{"compound": "AgIn", "space_group": "P4/mmm, no. 123", "method": "PET-MAD-S 1.6 (machine-learned potential)", "volume per atom [Å³ per atom]": 20.2}